| compound | symmetry | theory | result |
|---|---|---|---|
| vanadium(III) oxide | No. 61 | r²SCAN+U | magnetic moment 0.00 μB per atom |
| ordered Ba0.5Sr0.5Pd2In | No. 187 | r²SCAN | B_0 50 GPa |
| Ti4Ta3Nb4 | C2/m | r²SCAN | average partial charge on titanium by Bader partitioning 0.83 e; average partial charge on tantalum by Bader partitioning -0.58 e; average partial charge on niobium by Bader partitioning -0.39 e |
| Bi2Rb4O5 | No. 8 | r²SCAN | electron band mass 1.40 m0 |